compound & system & method & remark & result \\
\hline
B penetration into Rh(111) & 1.8 B atoms/nm², from the lowest-energy site within 2.15 Å below the surface to the lowest-energy site at a depth of 2.15–4.3 Å & BEEF-vdW on rescaled rev-vdW-DF2 geometries & not checked against measurements & overall barrier (without zero-point energy) 2.74 eV \\
a-SiOCN (11 at.% H, Si40O40N18C10H14 supercell) & one N2 molecule, at one cell's bottleneck, in a ring of 11 Si, 2 C, 2 N and 7 O atoms, centred 2.24 Å from the nearest atom of the undisturbed glass, closest contact N to H 2.41 Å, at the transition state & r²SCAN+rVV10 & the glass is a bond-switching model; for the intact gas, which may also react with the glass & harmonic wavenumber of the guest with the glass held still (highest mode) 2490 cm-1; harmonic wavenumber of the guest with the glass held still (2nd highest mode) 200 cm-1; harmonic wavenumber of the guest with the glass held still (3rd highest mode) 180 cm-1; harmonic wavenumber of the guest with the glass held still (4th highest mode) 160 cm-1; harmonic wavenumber of the guest with the glass held still (5th highest mode) 130 cm-1 \\
a-In-Ga-O (In:Ga = 2:1) containing an H_i defect & Δμ = 0 relative to ½H2, E_F = CBM, sample 3 with 180 atoms & r2SCAN meta-GGA & a learned potential made the glass; the activation energy is too high, to judge by measurements & lowest formation energy plus long-range migration barrier (charge +1) -0.02 eV \\
gas-phase reaction Ni(OAc)2 → Ni(OAc) + OAc & - & PBE0-D3(BJ) & not checked against measurements; a ground state's spin is unsure & bond dissociation enthalpy at 298 K 398.4 kJ/mol; reaction entropy at 298 K and 1 bar 182 J/(mol K) \\
hydrolysis of the Ge–Ge bond in the SiGe cluster model Ge(SiH3)2(OH)-GeH3 in aqueous solution & in neat water with 3 additional explicit waters, associative route & r²SCAN-D4/SMD//B3LYP-D4 & this method missed its lab check & Gibbs energy of the reactant complex relative to the separated reactants (25 °C) 12.1 kJ/mol; Gibbs energy of the first intermediate relative to the separated reactants (adduct, 25 °C) 116.3 kJ/mol; Gibbs energy of the second transition state relative to the separated reactants (Ge-Ge breaks, 25 °C) 135.9 kJ/mol; Gibbs energy of the second intermediate relative to the separated reactants (with the bond broken and a new group on the center, 25 °C) 131.0 kJ/mol; Gibbs energy of the third intermediate relative to the separated reactants (with the bond broken and a new group on the center, 25 °C) 124.6 kJ/mol; Gibbs energy of the product complex relative to the separated reactants (25 °C) 21.7 kJ/mol \\
pristine (100) surface of TiN & reaction Ru(EtCp)(dmpd) → Ru(EtCp)* + dmpd* (Ru(EtCp)(dmpd) = (2,4-dimethylpentadienyl)(ethylcyclopentadienyl)ruthenium) at a full inhibitor layer of acetylacetone (enol) (bound by Hacac → C5H7O2* + ½ H2; 3.4 per nm²), cell footprint 1.78 nm², gas pressure set to 10 Pa & transition-state theory on optB88-vdW//r²SCAN+rVV10 & not checked against measurements; a surface atom is drawn up, over an unknown barrier; from a constrained structure, not a true saddle; its electronic state is in doubt; the final products' energy is unknown; with estimated vibrations & log10 of the net rate per site in s⁻¹, ignoring competing reactions (150 °C) -75.2; log10 of the net rate per site in s⁻¹, ignoring competing reactions (250 °C) -61.2; log10 of the net rate per site in s⁻¹, ignoring competing reactions (350 °C) -51.6 \\
bare W(110) surface & bis(acetylacetonato)dioxomolybdenum adsorbed on a full inhibitor layer of aniline (bound by aniline → C6H6N* + ½ H2; 2.0 per nm²), cell footprint 1.48 nm² & transition-state theory on r²SCAN+rVV10 & not checked against measurements; with estimated vibrations & Arrhenius activation energy of molecular desorption (250 °C) 4.69 eV; log10 of the prefactor of molecular desorption in s⁻¹ (250 °C) 22.9; log10 of the rate constant of molecular desorption in s⁻¹ (150 °C) -33.0; log10 of the rate constant of molecular desorption in s⁻¹ (250 °C) -22.3; log10 of the rate constant of molecular desorption in s⁻¹ (350 °C) -15.1 \\
gas-phase ligand exchange Ru(CH3)Cp(CO)2 + Si2H6 → RuHCp(CO)2 + CH3SiH2SiH3 & - & ωB97X-D3(BJ) & - & Ru-H distance (new bond in the first product) 1.58 Å; Ru-H Mayer bond order (new bond in the first product) 0.82; Hirshfeld charge on the Ru in the first product 0.26 e; Si-C distance (new bond in the second product) 1.88 Å; Si-C Mayer bond order (new bond in the second product) 1.11; Hirshfeld charge on the Si at the reaction site in the second product 0.23 e \\